Computed values

Calculations on the band of the Si-Si stretch of SiH3 bonded to Si (mixed with the motion of the slab's own bonds; 2 modes per cell) at the reacting site after the step Si2H6(g) → SiH3* + SiH3* (at an adatom and the nearest rest atom (bare Si and bare Si)) on clean Si(111)-2×2 with adatoms (1.5 nm² cell) with DFT-PBEsol (remark: the product may have lower forms) yield an average length of the bonds undergoing the stretching vibration of 2.348 Å.

With r2SCAN+rVV10, we obtain for the band of the Si-N stretch of NH2 bonded to Si (mixed with the motion of the slab's own bonds; skeletal bend at Si bonded to four N; 9 modes per cell) on (0001) face of beta-Si$_{3}$N$_{4}$ carrying 6.0 NH$_{2}$ sites and 6.0 NH sites per nm² (lateral cell size 1.5 nm²) an average length of the bonds undergoing the stretching vibration of 1.728 Å, an interatomic force constant along the bond axis, from the Cartesian Hessian of 20.2 eV/Å² and a participation of the named motion in the band of 63 %.

With DFT-PBEsol, we obtain for the band of the symmetric C-H stretch of CH3 bonded to Si (3 modes per cell) at the reacting site after the step O-H* + SiMe3Cl → O-SiMe3* + HCl on amorphous SiO2 with 4.1 OH per nm² (1.5 nm² cell) (remark: one small patch, and a learned potential made the glass; the product may have lower forms) an average length of the bonds undergoing the stretching vibration of 1.104 Å.